DFT results

formula; case; functional; remark; Δr_max of the slab atoms as the ejected HfCl3 comes clear [angstrom]
chlorinated monoclinic HfO2(-111) with 2.3 terminal and 6.9 bridging Cl per nm²; recoil ejection of HfCl3 from the surface, collective outward surface-normal recoil of 17.21 eV on HfCl3 with its co-shared ligands, 4 Hf-O and 5 Cl-Hf substrate bonds, Hf 2.16 Å below the highest atom, 1.31 nm² cell, 0 K, one trajectory; r2SCAN molecular dynamics; may be off, as the trajectory didn't conserve energy well; 2.38